Formula  Space group  Method  Remark  Theoretical excess of the optical onset over the energy gap [eV]  Direct absorption onset at α = 10 μm⁻¹ [eV]  Optical absorption coefficient for vertical transitions at a wavelength of 589 nm [per μm]  Theoretical maximum power conversion efficiency of a 0.5 μm thick solar cell from direct absorption [%]
Ba2InAsTe5  Cmc21  r²SCAN shifted to the HSE06 gap+SOC  -  0.27  1.83  19  25.8
C20H14CuN10O14S4  P-1  r²SCAN+rVV10 shifted to the HSE06 gap  -  0.20  3.34  0.00  5.9
tellurium (Te)  P63mc  r²SCAN shifted to the HSE06 gap+SOC  -  0.06  0.57  120  4.0
Zn3Mn6O16  P21  r²SCAN+U shifted to the HSE06 gap  -  0.03  1.54  30  31.4
Cr3RhS6  R-3  r²SCAN shifted to the HSE06 gap  -  0.00  1.47  36  33.2
La5B4N9  Pbcm  r²SCAN shifted to the HSE06 gap  -  0.47  3.36  0.00  9.0
FeGa2GeO6  C2/c  r²SCAN+U shifted to the HSE06 gap  -  2.10  4.62  0.037  1.9
Pb3Se2At2  C2/m  r²SCAN+rVV10 shifted to the HSE06 gap  -  0.18  2.41  3.2  25.8
CeBiNSe2  P4/nmm  r²SCAN shifted to the HSE06 gap+SOC  -  0.00  1.07  63  11.4
Tl4I3F  Immm  r²SCAN+rVV10 shifted to the HSE06 gap  -  0.21  3.43  0.00  13.3
Tb3CuSnS7  P63  r²SCAN shifted to the HSE06 gap  4f levels left out  0.22  3.20  0.00  7.2
PdGeSe3  C2/m  r²SCAN+rVV10 shifted to the HSE06 gap  -  0.22  2.31  2.7  21.9